Calculated properties

Calculations on Zr$_2$Zn$_2$In [Cmmm] with r2SCAN meta-GGA yield an ε$_2$^inter(3 eV) of 12 and an ε$_2$^inter(5 eV) of 11.

Calculations on Sc$_2$Au [Pnma] with r2SCAN meta-GGA yield an ε$_2$^inter(3 eV) of 13 and an ε$_2$^inter(5 eV) of 4.7.

Calculations on C15 TbMn$_2$ with r2SCAN meta-GGA yield an ε$_2$^inter(3 eV) of 11 and an ε$_2$^inter(5 eV) of 6.5.

Calculations on IrPdZnIn [Pmmm] with r2SCAN meta-GGA yield an ε$_2$^inter(0.5 eV) of 46, an ε$_2$^inter(0.75 eV) of 27, an ε$_2$^inter(1 eV) of 18, an ε$_2$^inter(1.25 eV) of 20, an ε$_2$^inter(1.5 eV) of 22 and an ε$_2$^inter(2 eV) of 18.

With r2SCAN meta-GGA, we obtain for YMoB$_3$ [P2$_1$/m] an ε$_2$^inter(0.5 eV) of 49, an ε$_2$^inter(0.75 eV) of 39, an ε$_2$^inter(1 eV) of 33, an ε$_2$^inter(1.25 eV) of 26, an ε$_2$^inter(1.5 eV) of 22 and an ε$_2$^inter(2 eV) of 18.

With r2SCAN meta-GGA, we obtain for Zr$_2$Zn [I4/mmm] an ε$_2$^inter(3 eV) of 15 and an ε$_2$^inter(5 eV) of 8.2.

With r2SCAN meta-GGA, we obtain for MgIn$_{12}$Sn$_3$ [P4/mmm] an ε$_2$^inter(3 eV) of 5.4 and an ε$_2$^inter(5 eV) of 1.1.

Calculations on Ti$_3$V$_2$Si$_3$ [P6$_3$/mcm] with r2SCAN meta-GGA yield an ε$_2$^inter(3 eV) of 14 and an ε$_2$^inter(5 eV) of 8.4.

With r2SCAN meta-GGA, we obtain for Cs2PaW3O12 [R-3m] an ε$_2$^inter(3 eV) of 0.22 and an ε$_2$^inter(5 eV) of 4.4.

Calculations on BaAgS2 [P4/mmm] with r2SCAN+rVV10 yield an ε$_2$^inter(0.5 eV) of 0.93, an ε$_2$^inter(0.75 eV) of 2.4, an ε$_2$^inter(1 eV) of 3.8, an ε$_2$^inter(1.25 eV) of 4.5, an ε$_2$^inter(1.5 eV) of 4.5 and an ε$_2$^inter(2 eV) of 1.9.

Calculations on Sc8RuAg2 [C2/m] with r2SCAN meta-GGA yield an ε$_2$^inter(3 eV) of 12 and an ε$_2$^inter(5 eV) of 4.8.

With r2SCAN meta-GGA, we obtain for La$_2$Ni$_2$Al [Cmmm] an ε$_2$^inter(3 eV) of 12 and an ε$_2$^inter(5 eV) of 6.0.

With r2SCAN meta-GGA, we obtain for LaAcNi2Sb2 [P-3m1] an ε$_2$^inter(3 eV) of 10 and an ε$_2$^inter(5 eV) of 12.

With r2SCAN meta-GGA, we obtain for YbPt4Hg [F-43m] an ε$_2$^inter(3 eV) of 18 and an ε$_2$^inter(5 eV) of 7.1.

Calculations on ZrPdAs [Pmmn] with r2SCAN meta-GGA yield an ε$_2$^inter(3 eV) of 16 and an ε$_2$^inter(5 eV) of 9.6.

With r2SCAN+rVV10, we obtain for Ba6SeS3Br2 [C2/m] an ε$_2$^inter(0.5 eV) of 0.70, an ε$_2$^inter(0.75 eV) of 0.63, an ε$_2$^inter(1 eV) of 0.62, an ε$_2$^inter(1.25 eV) of 0.47, an ε$_2$^inter(1.5 eV) of 0.29 and an ε$_2$^inter(2 eV) of 0.17.

Calculations on La2RhPd3Ge4 [P-4m2] with r2SCAN meta-GGA yield an ε$_2$^inter(3 eV) of 7.3 and an ε$_2$^inter(5 eV) of 7.8.

Calculations on TmPdZn [P-62m] with r2SCAN meta-GGA yield an ε$_2$^inter(3 eV) of 10 and an ε$_2$^inter(5 eV) of 5.5.

With r2SCAN meta-GGA, we obtain for ZrTiSb2 [P21] an ε$_2$^inter(3 eV) of 16 and an ε$_2$^inter(5 eV) of 14.

With r2SCAN meta-GGA, we obtain for Y$_3$Mg$_3$CuGe$_2$ [P$\bar{6}$2m] an ε$_2$^inter(0.5 eV) of 17, an ε$_2$^inter(0.75 eV) of 13, an ε$_2$^inter(1 eV) of 29, an ε$_2$^inter(1.25 eV) of 26, an ε$_2$^inter(1.5 eV) of 25 and an ε$_2$^inter(2 eV) of 26.

Calculations on Fe$_2$MnGa [I4/mmm] with r2SCAN meta-GGA yield an ε$_2$^inter(3 eV) of 16 and an ε$_2$^inter(5 eV) of 7.2.

Calculations on Ba$_2$AgSi$_3$ [Fmmm] with r2SCAN meta-GGA yield an ε$_2$^inter(0.5 eV) of 6.3, an ε$_2$^inter(0.75 eV) of 17, an ε$_2$^inter(1 eV) of 21, an ε$_2$^inter(1.25 eV) of 12, an ε$_2$^inter(1.5 eV) of 9.8 and an ε$_2$^inter(2 eV) of 11.

With r2SCAN meta-GGA, we obtain for GeVS$_2$ [P6$_3$/mmc] an ε$_2$^inter(3 eV) of 8.5 and an ε$_2$^inter(5 eV) of 15.

With r2SCAN meta-GGA, we obtain for LaY2P3 [Immm] an ε$_2$^inter(0.5 eV) of 2.8, an ε$_2$^inter(0.75 eV) of 7.8, an ε$_2$^inter(1 eV) of 8.7, an ε$_2$^inter(1.25 eV) of 9.0, an ε$_2$^inter(1.5 eV) of 9.2 and an ε$_2$^inter(2 eV) of 9.1.